DFT results

Within SCAN+rVV10, CdSiN2 (I-42d, No. 122) (at 8 gigapascals) is found to have a cell volume per atom of 11.3 Å³ per atom.

Within r2SCAN, AlPtAuMg (F-43m, No. 216) (same cell size and shape as MgRhPtAl) is found to have a nearest-neighbor distance averaged over all atoms of 2.641 Å and an Au-site bond length averaged over the 8 nearest neighbours of 2.641 Å.

wurtzite InN (-1.6% [11-20] uniaxial strain) was studied in AM05 (remark: doubtful: the result may have an error that comes from the set-up or the analysis), where its softest optical mode frequency at q = 0 (negative if unstable) equals 81.45 cm⁻¹.

AgCu4Sr (F-43m, No. 216) was studied in r2SCAN, where its DOS near E_F (about ±0.2 eV) equals 0.556 states/eV per atom, its directionally averaged bare plasma frequency equals 4.458 eV and its orientation-averaged ρλ product equals 15.26 10⁻¹⁶ Ω m².